DFT results

Zr2FePt9 intermetallic in P4/mmm; r2SCAN; electrons per atom (filled shells, Zr 4d) 2.9; band centre from the Fermi level (filled shells, Zr 4d) -3.87 eV; electrons per atom (filled shells, Fe 3d) 6.3; band centre from the Fermi level (filled shells, Fe 3d) -4.44 eV; electrons per atom (filled shells, Pt 5d) 9.0; band centre from the Fermi level (filled shells, Pt 5d) -3.66 eV
RhInGa3 in P1; r2SCAN; electrons per atom (filled shells, Ga 4s) 1.1; band centre from the Fermi level (filled shells, Ga 4s) -6.44 eV; electrons per atom (filled shells, Ga 4p) 1.9; band centre from the Fermi level (filled shells, Ga 4p) -3.57 eV
hafnium zirconium nitride (Hf4ZrN6) in Cmcm; r2SCAN; electrons per atom (filled shells, Hf 5d) 2.2; band centre from the Fermi level (filled shells, Hf 5d) -5.08 eV; electrons per atom (filled shells, Zr 4d) 2.1; band centre from the Fermi level (filled shells, Zr 4d) -4.84 eV; electrons per atom (filled shells, N 2p) 4.2; band centre from the Fermi level (filled shells, N 2p) -4.99 eV
LaCuAg in C2/m; r2SCAN; electrons per atom (filled shells, Ag 4d) 9.7; band centre from the Fermi level (filled shells, Ag 4d) -5.17 eV
Y3Al5S12 in Ia-3d; r2SCAN; electrons per atom (filled shells, Y 4d) 1.6; electrons per atom (filled shells, Al 3p) 1.6; electrons per atom (filled shells, S 3p) 4.8; band centre from the valence band top (filled shells, S 3p) -2.06 eV
cesium calcium bismuth fluoride (CsCaBiF6) in Imma; r2SCAN; electrons per atom (filled shells, F 2p) 5.7; band centre from the valence band top (filled shells, F 2p) -2.64 eV
Ca3Pd2Ge7 in Cmmm; r2SCAN; electrons per atom (filled shells, Pd 4d) 9.3; band centre from the Fermi level (filled shells, Pd 4d) -3.96 eV; electrons per atom (filled shells, Ge 4s) 1.6; band centre from the Fermi level (filled shells, Ge 4s) -8.33 eV; electrons per atom (filled shells, Ge 4p) 2.9; band centre from the Fermi level (filled shells, Ge 4p) -3.03 eV
gadolinium cobalt boride (GdCo4B) in P6/mmm; r2SCAN; electrons per atom (filled shells, Gd 5d) 2.4; band centre from the Fermi level (filled shells, Gd 5d) -2.92 eV; electrons per atom (filled shells, Gd 4f) 7.0; band centre from the Fermi level (filled shells, Gd 4f) -4.79 eV; electrons per atom (filled shells, Co 3d) 7.8; band centre from the Fermi level (filled shells, Co 3d) -2.50 eV